[r²SCAN+rVV10] amorphous Al2O3 with 7.2 OH per nm², bis(acetylacetonato)dioxomolybdenum adsorbed on a full inhibitor layer of acetylacetone (enol) (bound by Hacac + OH* → C5H7O2* + H2O; 3.6 per nm²), 1.11 nm² cell (remark: not checked against measurements; crowded by its periodic images; one patch of a glass that a learned potential made; the slab has a lower form): ΔE_ads for the molecularly adsorbed state (negative = stable) = -0.76 eV
[rev-vdW-DF2//r²SCAN+rVV10] bare TiN(100), bis(ethylcyclopentadienyl)ruthenium adsorbed on a full inhibitor layer of (dimethylamino)dimethyl(octyl)silane (bound by SiMe2(nOct)(NMe2) → SiC12H28N* + ½ H2; 1.1 per nm²), 1.78 nm² cell (remark: not checked against measurements; its electronic state is in doubt): ΔE_ads for the molecularly adsorbed state (negative = stable) = -0.54 eV
[r²SCAN+rVV10] clean (110) surface of tungsten, tricarbonyl(cycloheptatriene)molybdenum adsorbed on a full inhibitor layer of butylphosphonic acid (bound by BuPO3H2 → PC4H10O3* + ½ H2; 5.4 per nm²), 1.48 nm² supercell (remark: not checked against measurements): ΔE_ads for the molecularly adsorbed state (negative = stable) = -0.67 eV
[r²SCAN+rVV10] amorphous MoO₃ with an OH density of 4.1 nm⁻², as a model of native Mo oxide, Mo(C6H6)2 adsorbed, 1.46 nm² supercell (remark: not checked against measurements; a structure isn't fully relaxed; one patch of a glass that a learned potential made): ΔE_ads for the molecularly adsorbed state (negative = stable) = -2.46 eV
[optB88-vdW//r²SCAN+rVV10] amorphous HfO₂ with an OH density of 6.7 nm⁻² and an adsorbed O-Ru(dmpd)* left by O-H* + Ru(dmpd)2 with loss of Hdmpd, H2 adsorbed, 1.19 nm² supercell (remark: not checked against measurements; one patch of a glass that a learned potential made; the precursor's own reaction is doubtful): ΔE_ads for the molecularly adsorbed state (negative = stable) = -0.29 eV
[optB88-vdW//r²SCAN+rVV10] clean (110) surface of molybdenum, H2O adsorbed on a full inhibitor layer of pyridine (bound by pyridine → C5H4N* + ½ H2; 4.6 per nm²), 1.54 nm² supercell (remark: r2SCAN+rVV10 missed its lab check on layers' densities and losses): ΔE_ads for the molecularly adsorbed state (negative = stable) = -0.31 eV
[optB88-vdW//r²SCAN+rVV10] clean (111) surface of copper, tris(acetylacetonato)rhodium adsorbed, 1.48 nm² supercell (remark: not checked against measurements; a lower, reacted state exists): ΔE_ads for the molecularly adsorbed state (negative = stable) = -0.80 eV
[RPBE//r²SCAN+rVV10] disordered RuO₂ on Ru(0001) with an OH density of 3.8 nm⁻² (ruthenium native-oxide model), trichloro(cyclopentadienyl)hafnium adsorbed, 1.57 nm² supercell (remark: not checked against measurements; a structure isn't fully relaxed; includes a change of the surface's moments; its electronic state is in doubt; one patch of a glass that a learned potential made): ΔE_ads for the molecularly adsorbed state (negative = stable) = 0.32 eV